First-principles data

HSE run on CdGaPS (R3m, rhombohedral) finished: calculated minimum direct energy gap = 2.10 eV, mass per unit volume = 4.50 g/cc, signed distance to the hull of all other phases (positive above) = 41 meV atom⁻¹
r2SCAN0 run on Ba16FO15 (Im-3m, cubic) finished: magnetization M = 0.00 Bohr magnetons per atom
r²SCAN run on Ag4CuF5 (I4/m, tetragonal) finished: cell volume per atom = 14.1 Å³ per atom
HSE06 with spin-orbit coupling run on O4PbZr (I41/a, tetragonal) finished: calculated band-gap energy = 3.05 eV
HSE run on HgZn2Se2S (Cmc21) finished: calculated band-gap energy = 1.72 eV
r²SCAN run on CTaV2 (C2221, orthorhombic), neutral C vacancy (Vac(C)), C-rich finished: energy of formation = 2.12 eV
r²SCAN run on Al2WZn (I4/mmm, tetragonal) finished: compression modulus = 165 GPa
r²SCAN run on C4HfUZr2 (R3m, rhombohedral) finished: compression modulus = 212 GPa